Calculated properties

disilicon dinitride oxide, N primary knock-on atom (PKA), sinoite structure, axes c < b < a, bonded to 3 Si, 200-atom cell at 0 K, kicked along [0.24 -0.08 -1], 35° from pointing at a bonded neighbour, on a line that passes 1.0 Å from the Si atom 1.4 Å ahead, one trajectory after a recoil of 20.6 eV / PBEsol on r2SCAN geometries (remark: not checked against measurements) / stored energy E_stored of the displacement damage after structural relaxation: 2.17 eV
tungsten disulfide, S primary knock-on atom (PKA), 2H polytype, bonded to 3 W, 150-atom cell at 0 K, at r2SCAN+rVV10's lattice, kicked about 3° off [10-10], 65° from pointing at a bonded neighbour, on a line that passes 1.4 Å from the W atom 3.7 Å ahead, one trajectory after a recoil of 24.8 eV / HSE06 on r2SCAN geometries (remark: not checked against measurements) / stored energy E_stored of the displacement damage after structural relaxation: 6.62 eV
aluminum antimonide [F-43m, No. 216], Sb primary knock-on atom (PKA), bonded to 4 Al, 144-atom cell at 0 K, kicked along [-0.2 -1 -0.57], 29° from pointing at a bonded neighbour, on a line that passes 1.3 Å from the Al atom 2.3 Å ahead, one trajectory after a recoil of 17.2 eV / PBEsol on r2SCAN geometries (remark: not checked against measurements) / stored energy E_stored of the displacement damage after structural relaxation: 3.81 eV
silica, O primary knock-on atom (PKA), α-quartz structure, bonded to 2 Si, 180-atom cell at 0 K, kicked about 3° off [10-10], 28° from pointing at a bonded neighbour, on a line that passes 0.8 Å from the Si atom 1.4 Å ahead, one trajectory after a recoil of 35.7 eV / HSE06 on r2SCAN geometries (remark: not checked against measurements) / stored energy E_stored of the displacement damage after structural relaxation: 5.62 eV
hafnium oxide, Hf primary knock-on atom (PKA), monoclinic baddeleyite structure, axes a < b < c, β = 99°, bonded to 7 O, 192-atom cell at 0 K, kicked about 3° off the line of one of its bonds, away from that neighbour, 16° from pointing at a bonded neighbour, 68° from the c axis, on a line that passes 0.6 Å from the O atom 2.1 Å ahead, one trajectory after a recoil of 61.6 eV / PBEsol on r2SCAN geometries (remark: not checked against measurements) / stored energy E_stored of the displacement damage after structural relaxation: 8.81 eV
AlF3, recoiling Al atom, α-AlF3 structure, bonded to 6 F, 176-atom cell at 0 K, kicked about 3° off [0001], 52° from pointing at a bonded neighbour, on a line that passes 1.4 Å from the F atom 1.1 Å ahead, one trajectory after a recoil of 9.09 eV / RPBE on r2SCAN geometries (remark: not checked against measurements) / stored energy E_stored of the displacement damage after structural relaxation: 4.81 eV